DFT results

zinc-blende GaP, hydrogen substituting for phosphorus by DFT-r2SCAN → d_min(H–Ga), q = -2 1.62 angstrom, Δr(H) from the lattice site, q = -2 1.13 angstrom
α-Ga2O3, hydrogen substituting for oxygen by DFT-r2SCAN → d_min(H–Ga), q = +1 1.85 angstrom, Δr(H) from the lattice site, q = +1 0.27 angstrom
zinc-blende AsGa in F-43m, cubic, hydrogen substituting for arsenic by DD-RSH-CAM → d_min(H–Ga), q = +2 1.64 angstrom, Δr(H) from the lattice site, q = +2 0.69 angstrom, d_min(H–Ga), q = 0 1.59 angstrom, Δr(H) from the lattice site, q = 0 0.92 angstrom, d_min(H–Ga), q = -2 1.62 angstrom, Δr(H) from the lattice site, q = -2 1.10 angstrom